{"compound": "hydroxylated m-HfO2(-111) (2.3 terminal OH nm⁻², 2.3 bridging OH nm⁻²)", "system": "reaction Mo(CO)6 → Mo(CO)5* + CO (neutral ligand's displacement), A = 1.31 nm² per surface cell", "method": "RPBE//r²SCAN+rVV10", "remark": "not checked against measurements; the barrier may be largely the molecule's release from another site", "TS energy vs. separated reactants [eV]": 1.90, "reverse activation energy from the adsorbed products [eV]": 0.12}
{"compound": "SiO2/4H-SiC structure (polar faces) after nitridation", "system": "Si atom (bonded to 4 O at 1.60 to 1.63 Å; 4.6 Å from the defect's centre; 4.9 Å into the amorphous SiO2 from the interface at the Si face (0001) of 4H-SiC) at interstitial H (charge +1; 1.6 Å into the amorphous SiO2 from the interface at the Si face (0001) of 4H-SiC) in a stack", "method": "HSE06 ΔSCF", "remark": "atoms' shifts narrowly missed their lab check; one small model of the interface; the frozen core made Si's shifts 12% too large in test molecules", "Si 2p chemical shift relative to the same atom in the absence of the defect [eV]": 0.21}